Experimentally, WSi2 (I4/mmm) has a work function of 4.7 eV (300 K). DFT-PBE gives a (100)-oriented surface of tetragonal tungsten disilicide [I4/mmm, #139] (6.5 Å slab) an E$_{vac}$ − E$_{F}$ of 4.94 eV.
SCAN gives $\mathrm{Al_{Ge}}$ in a sheet of GeTiO$_{3}$ (1 of 6 replaced) (remark: doubtful) an E$_{vac}$ − E$_{F}$ of 4.49 eV.
When NbN (phase not stated) is measured, the work function is 3.92 eV. RPBE predicts that a (11$\bar{2}$0)-oriented surface of WC-type niobium nitride (5.9 Å slab) has an E$_{vac}$ − E$_{F}$ of 3.88 eV.
DFT-PBE predicts that a (010) surface slab of GaLi$_{2}$ (≈9 Å thick, Li → Pd substitution at the outermost Li sites) has an E$_{vac}$ − E$_{F}$ of 4.26 eV.
DFT-PBE gives a (11$\bar{2}$0)-oriented surface of In$_{4}$AuIr [R$\bar{3}$m, #166] (4.6 Å slab) an E$_{vac}$ − E$_{F}$ of 4.07 eV.
DFT (LDA) predicts that the V_Ge^{×} defect in a sheet of Bi1 Ge1 Sb1 Te4 (28-atom host supercell) (remark: doubtful) has an E$_{vac}$ − E$_{F}$ of 5.42 eV.
DFT (r2SCAN) predicts that neutral $\mathrm{Vac_{As}}$ (6-fold site) in a sheet of arsenic triselenide (30-site supercell) (remark: doubtful) has an E$_{vac}$ − E$_{F}$ of 5.29 eV.
DFT (r2SCAN) predicts that a (110)-oriented surface of NiFe$_{4}$ [I4/m, #87] (4.4 Å slab) has an E$_{vac}$ − E$_{F}$ of 3.98 eV.